Calculated properties

When a surface Hf atom (bonded to 6 O, and to Cl of the adsorbate; 1.9 Å below the adsorbate-free surface's top heavy atom; one of 2 alike) beside intact adsorbed WCl6 on hydroxylated monoclinic HfO2(-111), with 2.3 terminal OH and 2.3 bridging OH per nm² (coverage 0.76 per nm²) is calculated with r²SCAN ΔSCF on r²SCAN+rVV10 geometries (remark: its lab check passed, but had no case like this; its calibration, in a metal, may not carry over; at best metastable, as a reacted form is lower; a bond of the surface opens; less sure for a transition metal in a compound), the BE(Hf 4f7/2) relative to E_vac of the surface prior to adsorption (single-line experimental calibration) is 21.44 eV.